DFT results

Compound & Space group & Method & Bulk elastic modulus [GPa] \\
\hline
ZrAl2Si & I4/mmm & PET-OMAD-S (machine-learned potential) & 108 \\